DFT results

compound & space group & system & method & remark & result \\
\hline
cubic Cu$_{6}$YO$_{8}$ & Fm$\bar{3}$m, no. 225 & N$_{\mathrm{O}}$, 1 in 32 & DFT-r2SCAN & - & lattice constant a 9.211 Å; mean distance from the doped site to its 3 nearest neighbours 1.872 Å; change in volume per atom -0.060 % \\
Sr2SnS3 & C2/c & - & DFT-r2SCAN & - & energy of formation -1.79 eV/atom \\
orthorhombic In$_{2}$Al$_{2}$IrBa & Pmc2$_{1}$, no. 26 & - & DFT-PBEsol & - & volume 22.9 Å³/atom \\
orthorhombic PbZnPt$_{3}$Sb & Amm2, no. 38 & - & SevenNet-l3i5 (machine-learned potential) & - & volume 20.6 Å³/atom \\
monoclinic NiMg$_{4}$O$_{5}$ (100) & C2/m, no. 12 & 4.3 Å film & vdW-DF2 & doubtful: it includes the strain energy of another functional's geometry & surface energy 3.14 J/m2 \\
monoclinic Al$_{3}$Mn$_{2}$Si$_{2}$ & Cm, no. 8 & - & DFT-PBEsol & - & shortest distance between two atoms 2.355 Å \\
Pb4CdTe5 & C2/m & (100) surface, 15.4 Å film & DFT-HSE06 & - & ionization energy 4.78 eV \\
monoclinic Mn$_{3}$NaO$_{6}$ & C2/m, no. 12 & F$_{\mathrm{O}}$ (site 1 of 2), 1 in 18 & DFT-PBEsol & - & net spin moment of the cell 25 μB; largest spin moment on one atom 3.187 μB \\
tetragonal NbSi$_{4}$C$_{5}$ & I$\bar{4}$m2, no. 119 & neutral C$_{\mathrm{Si}}$ (site 2 of 2), 50-atom cell & HISS & - & density of states within about 0.4 eV of the Fermi level 0.155 states/eV per atom \\
rhombohedral LuFrS$_{2}$ & R$\bar{3}$m, no. 166 & - & DFT-PBEsol & - & theoretical smallest direct gap 2.242 eV \\
tetragonal Mo$_{3}$Ta$_{2}$ & I4/mmm, no. 139 & Re$_{\mathrm{Mo}}$ (14-fold site), 1 in 15 & TASK & - & density of states within about 0.4 eV of the Fermi level 0.461 states/eV per atom \\
cubic PtCuMo$_{6}$ & Pm$\bar{3}$, no. 200 & - & GAM & - & theoretical band gap 0.00 eV \\
monoclinic ordered InP$_{0.5}$Sb$_{0.5}$ & Pm, no. 6 & Pb$_{\mathrm{In}}$ (site 4 of 6), 1 in 12 & DFT (LDA) & - & theoretical gap between filled and empty levels 0.000 eV \\
tetragonal In$_{2}$ZnTi & P4/mmm, no. 123 & Ga$_{\mathrm{Zn}}$, 1 in 8 & DFT-r2SCAN & - & substitution energy 0.18 eV \\
L12 MnNi3 & Pm-3m & - & DFT-r2SCAN & doubtful: the average over energy may be far from the value at the Fermi level itself, and can even change the other way & density of states within about 0.4 eV of the Fermi level 0.647 states/eV per atom \\
tetragonal NiGe (nickel germanide) & P4/nmm, no. 129 & - & OFR2 & doubtful: it includes the strain energy of another functional's geometry & energy of formation -0.19 eV/atom \\